First-principles data

According to DFT (r2SCAN), RhPd2Cu9 (space group P4/mmm) has a bulk modulus B of 175 GPa.
According to hybrid DFT (HSE06), tetragonal Cs₃PaTe₈ (space group No. 121) has a calculated direct band gap of 1.62 eV, a calculated Eg (with SOC) of 1.47 eV and a calculated spin-orbit-corrected direct band-gap energy of 1.50 eV.
According to DFT (r2SCAN), hexagonal ordered Mg₀.₇₅Cd₀.₂₅ (space group No. 194) has a width of the energy range where the principal components of Re ε differ in sign of 0.00 eV and a mean imaginary dielectric constant ε₂ due to interband transitions at wavelengths of 800 to 2500 nm of 77.
According to DFT (r2SCAN), orthorhombic In₅Sb (space group No. 65) has an In 5s PDOS at EF (states/eV/In atom) of 0.086, an In 5p PDOS at EF (states/eV/In atom) of 0.42, a Sb 5s PDOS at EF (states/eV/Sb atom) of 0.045 and a Sb 5p PDOS at EF (states/eV/Sb atom) of 0.42.
At the DFT (r2SCAN) level, ThSiO4 (space group I41/amd) shows an avg. Bader vol. (Th) of 16.8 Å^3, an avg. Bader vol. (Si) of 2.9 Å^3 and an avg. Bader vol. (O) of 15.3 Å^3.
At the DFT (r2SCAN) level, orthorhombic AuAl (space group No. 62) shows an interband imaginary permittivity ε″ at 0.5 eV of 25, an interband imaginary permittivity ε″ at 0.75 eV of 17, an interband imaginary permittivity ε″ at 1 eV of 18, an interband imaginary permittivity ε″ at 1.25 eV of 24, an interband imaginary permittivity ε″ at 1.5 eV of 29 and an interband imaginary permittivity ε″ at 2 eV of 23.
At the DFT (r2SCAN) level, monoclinic In(NO₃)₃ (indium nitrate) (space group No. 9) shows a me* at 5° from c of 5.4 m_0 and an effective mass of conduction electrons along a direction inclined 5° to the reciprocal lattice vector a* of 36 m_0.
At the DFT (r2SCAN) level, monoclinic KNa₂ZrF₈ (space group No. 10) shows a calculated direct band gap of 2.41 eV.
At the DFT (r2SCAN) level, tetragonal Mg₂Pt₈Sb (space group No. 123) shows a ρλ along the worst axis of 16.5 ×10⁻¹⁶ Ω m².
At the r²SCAN+U level, orthorhombic BeCoSi₂O₆ (space group No. 72) shows an a-axis electron effective mass of 36 m_0.
According to r²SCAN+rVV10, tetragonal K₂NaSbSe₄ (space group No. 121) has a magnitude of the Na quadrupole coupling constant of 1.86 MHz, a highest nuclear quadrupole resonance frequency of sodium of 0.931 MHz, a Vzz at the Sb nucleus of -0.58 ×10²¹ V/m², an EFG asymmetry parameter η at the Sb site of 0.00, a magnitude of the Sb quadrupole coupling constant of 7.62 MHz and a highest nuclear quadrupole resonance frequency of antimony of 2.29 MHz.
According to r²SCAN+rVV10, monoclinic Rb₃PaNp₂Te₆ (space group No. 12) has a calculated band gap of 0.00 eV.